Computed values

- wurtzite AlN, aluminum–nitrogen divacancy (Vac(Al)–Vac(N)), spin magnetic moments of 0 and 1 μB in charge states +2 and +1, respectively: HSE (remark: the spin is unsure; may be a broken-symmetry spin state; such energies were too low in their lab check) E_em^vert (e⁻ capture, initial q = +2) 3.70 eV, vertical photoionization energy for electron emission from charge state +1 5.05 eV, vertical transition energy for radiative hole capture, initial charge state +1 0.55 eV, vertical photoionisation energy for hole release from charge state +2 1.89 eV
- α-quartz O2Si, magnesium–lithium defect pair (Mg(Si)–Li(i)), N↑ − N↓ equivalent to 1 μB at q = +2 and 2 μB at q = +1, higher-lying local minimum at q = +1: DD-r²SCAN (remark: it has rearranged away from the named sites; the same atoms are lower as another defect; a lower electronic state was found; such values missed their lab check) E_em^vert (e⁻ capture, initial q = +2) 2.87 eV, vertical photoionization energy for electron emission from charge state +1 10.06 eV, vertical transition energy for radiative hole capture, initial charge state +1 0.52 eV, vertical photoionisation energy for hole release from charge state +2 7.71 eV